A (10-10) slab of Ti3MoRh2 (P-3m1) (7.5-Å-thick slab) was studied in PET-OMat-S (machine-learned potential), where its surface energy equals 2.34 J/m².
A (11-20) slab of LiVSe2 (R3m) (13.4-Å-thick slab) was studied in HSE06, where its surface energy equals 0.61 J/m².
A (110) slab of Sr2Pd3 (Cmce) (7.2-Å-thick slab) was studied in r2SCAN, where its surface energy equals 1.04 J/m².
A (001) slab of lithium superoxide (Pa-3) (7.2-Å-thick slab) was studied in HISS (remark: doubtful: it includes the strain energy of another functional's geometry), where its surface energy equals -0.82 J/m².
A (110) slab of V2RhPt3 (Pmm2) (6.6-Å-thick slab) was studied in r2SCAN, where its surface energy equals 2.16 J/m².
Within r2SCAN, a (110) slab of Sc2RuBi (P4/mmm) (4.6-Å-thick slab) is found to have a surface energy of 1.20 J/m².
A (100) slab of Sr2NiH5 (I4mm) (5.2-Å-thick slab) was studied in HSE06 (remark: doubtful: it includes the strain energy of another functional's geometry), where its surface energy equals 0.69 J/m².
A (10-10) slab of K2Pb2Ge2O7 (P-3) (15.0-Å-thick slab) was studied in MACE-MPA-0 (machine-learned potential), where its surface energy equals 0.55 J/m².
A (010) slab of Sc4FeTe (C2/c) (12.1-Å-thick slab) was studied in r2SCAN, where its surface energy equals 0.71 J/m².
Within PBEsol, a (010) slab of HfSn2GeO8 (Cmmm) (10.0-Å-thick slab) is found to have a surface energy of 1.21 J/m².
Within rev-vdW-DF2, a (10-10) slab of NiCuAl4 (P-3m1) (9.8-Å-thick slab) (remark: doubtful: it includes the strain energy of another functional's geometry) is found to have a surface energy of 1.26 J/m².
Within HSE06, a (110) slab of BaNiSn (P213) (9.7-Å-thick slab) (remark: doubtful: it includes the strain energy of another functional's geometry) is found to have a surface energy of 0.70 J/m².
The (11-20) surface of Li3AcBi2 (P-3m1) (7.1 Å film) was studied in PBEsol, where its surface energy equals 0.74 J/m².
A (010) slab of Y2IrSi (Amm2) (4.1-Å-thick slab) was studied in PBEsol, where its surface energy equals 1.43 J/m².
Within r2SCAN, a (11-20) slab of SrCuP (P-6m2) (10.1-Å-thick slab) is found to have a surface energy of 0.99 J/m².
A (100) slab of Ca2Mg5Y (I4/mmm) (5.3-Å-thick slab) was studied in PBEsol, where its surface energy equals 0.75 J/m².
A (100) slab of Tb2Co2Al (Immm) (6.0-Å-thick slab) was studied in PBEsol, where its surface energy equals 1.57 J/m².
A (10-11) slab of RaAs2O6 (P-31m) (7.0-Å-thick slab) was studied in HISS (remark: doubtful: it includes the strain energy of another functional's geometry), where its surface energy equals 0.37 J/m².
Within HISS, a (101) slab of SrGa6 (P4/nbm) (4.8-Å-thick slab) (remark: doubtful: it includes the strain energy of another functional's geometry) is found to have a surface energy of 0.67 J/m².
Within HSE06, a (100) slab of Ag4Zn3 (I4/mmm) (6.1-Å-thick slab) (remark: doubtful: it includes the strain energy of another functional's geometry) is found to have a surface energy of 0.91 J/m².
A (010) slab of ordered GeS0.5Te0.5 (P21/m) (8.0-Å-thick slab) was studied in HISS (remark: doubtful: it includes the strain energy of another functional's geometry), where its surface energy equals 0.16 J/m².
A (001) slab of clinocervantite (antimony tetroxide) (6.5-Å-thick slab) was studied in GAM, where its surface energy equals 0.82 J/m².
A (11-20) slab of HgZn4SeTe4 (R3m) (8.6-Å-thick slab) was studied in WC (remark: doubtful: it includes the strain energy of another functional's geometry), where its surface energy equals 0.27 J/m².
A (11-20) slab of BaLaNO (R3m) (9.4-Å-thick slab) was studied in PBEsol+D3 (remark: doubtful: it includes the strain energy of another functional's geometry), where its surface energy equals 1.17 J/m².